| Formula | Space group | System | Theory | Remark | Result |
|---|---|---|---|---|---|
| cubic carbon | Fd-3m | 90° Shockley partial, Burgers vector 1/6⟨112⟩, line along ⟨110⟩, glide plane (111), core structure: glide set, with the single-period reconstruction, dipole array with cores 12 Å apart | r²SCAN | not checked against measurements | smallest bond angle (at the core) 98 degrees; largest bond angle (at the core) 131 degrees; lowest change in an atom's Voronoi volume from the bulk (at the core) -7.9 %; highest change in an atom's Voronoi volume from the bulk (at the core) 11.3 % |
| cubic boron monoarsenide | F-43m | Frank partial of interstitial type, partial with b = 1/3⟨111⟩ bounding a (111) stacking fault, ξ ∥ ⟨110⟩, lowest-energy core of those found, dipole supercell with cores 17 Å apart | r²SCAN | not checked against measurements; the cell has little or no gap, so it may not be converged | smallest bond angle (at the As core) 81 degrees; largest bond angle (at the As core) 141 degrees |
| cubic gallium(III) antimonide | F-43m | Frank partial of interstitial type, partial with b = 1/3⟨111⟩ bounding a (111) stacking fault, ξ ∥ ⟨110⟩, lowest-energy core of those found, dipole supercell with cores 22 Å apart | r²SCAN | not checked against measurements; the cell has little or no gap, so it may not be converged | smallest bond angle (at the Ga core) 80 degrees; largest bond angle (at the Ga core) 137 degrees |
| cubic aluminium antimonide | F-43m | perfect screw dislocation, dislocation with b = 1/2⟨110⟩ lying along ⟨110⟩, lowest-lying core structure located, periodic dipole model, 21 Å between cores | r²SCAN | not checked against measurements | smallest bond angle (at the core) 85 degrees; largest bond angle (at the core) 129 degrees; lowest change in an atom's Voronoi volume from the bulk (at the core) -5.8 %; highest change in an atom's Voronoi volume from the bulk (at the core) 8.9 % |
| cubic aluminium arsenide | F-43m | Lomer edge dislocation, Burgers vector 1/2⟨110⟩, line along ⟨110⟩, glide plane (001), core structure: 5/7 ring, dipole array with cores 20 Å apart | r²SCAN | not checked against measurements; the crystal between the cell's cores is strongly sheared | smallest bond angle (at the Al core) 98 degrees; largest bond angle (at the Al core) 132 degrees; lowest change in an atom's Voronoi volume from the bulk (at the Al core) -10.2 %; highest change in an atom's Voronoi volume from the bulk (at the Al core) 23.6 % |
| hexagonal carborundum | P6_3mc | basal 90° Shockley partial, 4H polytype, Burgers vector 1/3⟨1-100⟩, line along ⟨11-20⟩, glide plane (0001), core structure: glide set, with the single-period reconstruction, dipole array with cores 19 Å apart | r²SCAN | not checked against measurements | smallest bond angle (at the Si core) 95 degrees; largest bond angle (at the Si core) 134 degrees; lowest change in an atom's Voronoi volume from the bulk (at the Si core) -5.6 %; highest change in an atom's Voronoi volume from the bulk (at the Si core) 13.2 % |
| cubic indium(III) phosphide | F-43m | 90° Shockley partial, Burgers vector 1/6⟨112⟩, line along ⟨110⟩, glide plane (111), core structure: glide set, with the double-period reconstruction, dipole array with cores 20 Å apart | r²SCAN | not checked against measurements | smallest bond angle (at the In core) 94 degrees; largest bond angle (at the In core) 139 degrees; lowest change in an atom's Voronoi volume from the bulk (at the In core) -4.2 %; highest change in an atom's Voronoi volume from the bulk (at the In core) 8.8 % |
| cubic boron nitride | F-43m | 30° Shockley partial, slip vector 1/6⟨112⟩ on (111), dislocation line ∥ ⟨110⟩, minimum-energy core of those found, 12 Å between the two cores of the dipole | r²SCAN | not checked against measurements; the cell has little or no gap, so it may not be converged | smallest bond angle (at the N core) 99 degrees; largest bond angle (at the N core) 129 degrees |
| cubic elemental silicon | Fd-3m | 90° Shockley partial, Burgers vector 1/6⟨112⟩, line along ⟨110⟩, glide plane (111), core structure: glide set, with the double-period reconstruction, dipole array with cores 19 Å apart | r²SCAN | not checked against measurements | smallest bond angle (at the core) 94 degrees; largest bond angle (at the core) 134 degrees; lowest change in an atom's Voronoi volume from the bulk (at the core) -5.9 %; highest change in an atom's Voronoi volume from the bulk (at the core) 6.6 % |
| cubic gallium(III) arsenide | F-43m | Frank partial of vacancy type, partial with b = 1/3⟨111⟩ bounding a (111) stacking fault, ξ ∥ ⟨110⟩, lowest-energy core of those found, dipole supercell with cores 18 Å apart | r²SCAN | not checked against measurements | smallest bond angle (at the As core) 88 degrees; largest bond angle (at the As core) 135 degrees; lowest change in an atom's Voronoi volume from the bulk (at the As core) -6.0 %; highest change in an atom's Voronoi volume from the bulk (at the As core) 16.5 % |
| cubic zinc(II) selenide | F-43m | 90° Shockley partial, slip vector 1/6⟨112⟩ on (111), dislocation line ∥ ⟨110⟩, minimum-energy core of those found, 19 Å between the two cores of the dipole | r²SCAN | not checked against measurements | smallest bond angle (at the Se core) 97 degrees; largest bond angle (at the Se core) 121 degrees; lowest change in an atom's Voronoi volume from the bulk (at the Se core) -3.2 %; highest change in an atom's Voronoi volume from the bulk (at the Se core) 7.3 % |
| hexagonal gallium(III) nitride | P6_3mc | threading mixed (a+c) dislocation, 1/3⟨11-23⟩ dislocation on (1-100), line parallel to [0001], energetically preferred core among those found, dipole separation 17 Å | r²SCAN | not checked against measurements; microscopy shows another core structure | smallest bond angle (at the core) 81 degrees; largest bond angle (at the core) 143 degrees |
| ZnTe | F-43m | perfect 60° dislocation, Burgers vector 1/2⟨110⟩, line along ⟨110⟩, glide plane (111), lowest core structure found, dipole array with cores 20 Å apart | r²SCAN | not checked against measurements | smallest bond angle (at the Zn core) 89 degrees; largest bond angle (at the Zn core) 145 degrees; lowest change in an atom's Voronoi volume from the bulk (at the Zn core) -6.6 %; highest change in an atom's Voronoi volume from the bulk (at the Zn core) 28.4 % |